First-principles data

crystal; symmetry; case; functional; length of lattice vector a [Å]; length of lattice vector b [Å]; unit-cell parameter c [Å]; D_calc [g/cc]; avg. NN distance r_NN [Å]; distance from phosphorus to the closest atom in its first coordination shell [Å]
In2Al3P5; Imm2; -2% biaxial strain in the (100) plane; PBEsol; 4.036; 19.52; 5.508; 3.562; 2.369; 2.326